DFT (r2SCAN) gives the Cs5AuBi2 (0001) surface (R-3m) (remark: on (0001), C next to Cs, H to Bi and Cs) an activation barrier Ea for CH4(ads) dissociation calculated with the r2SCAN functional of 1.77 eV, a r2SCAN activation energy for CH4 dissociation from the gas phase of 1.675 eV, a DFT-r2SCAN energy of side-by-side CH4 dissociation products of 1.54 eV and a TS energy for CH4 bond scission calculated with the r2SCAN meta-GGA of 1.68 eV.
r²SCAN+rVV10 gives the Vac_Ge⁰ defect in Ge2Te2Se (Cmc21) (at the Ge-rich extreme) an E_form of 0.66 eV.
DFT (r2SCAN) predicts that the Vac_N⁰ defect in wurtzite-derived ZnTiN2 has a net moment change per monovacancy (ΔM_vac) of 1 Bohr magnetons.
r²SCAN+rVV10 gives Al2TeSe4 (I4/m) a shear modulus of elasticity of 25 GPa and an E-modulus of 56 GPa.